First-principles data

amorphous InGaZnO4 (cooled at 3 K/ps), O atom (bonded to 1 In and 2 Zn at 1.89 to 2.09 Å), defect-free, quenched sample 1; r2SCAN with semicore states (remark: such values missed their lab check; a learned potential made the glass); C_Q (e²qQ/h) of ¹⁷O: 3.50 MHz